## LaScTa₂O₈ [P2, No. 3], lattice parameters set to YScTa₂O₈ values
DFT (PBEsol) results
average electron effective mass: 2.40 m_0

## SnSi2CGe2 [Imm2], +1.2% biaxial strain in the (010) plane
DFT (PBE) results
a-axis lattice constant: 3.883 Å
cell length b: 11.25 Å
lattice parameter c: 5.484 Å
density: 4.605 g/cc
mean nearest-neighbor separation: 2.145 Å
shortest C nearest-neighbour distance: 1.897 Å